crystal & method & remark & rate per path of exchange with a surface atom (25 °C) [s⁻¹] & rate per path of exchange with a surface atom (100 °C) [s⁻¹] & rate per path of exchange with a surface atom (250 °C) [s⁻¹] & rate per path of exchange with a surface atom (400 °C) [s⁻¹] \\
\hline
a single Si adatom on Cu(100) & transition-state theory on RPBE with r2SCAN+rVV10's prefactor & the same calculation in r2SCAN+rVV10 missed its lab check on barriers; the prefactor is assumed, and may be tenfold off & 35000 & 1.6e+06 & 1.3e+08 & 1.5e+09 \\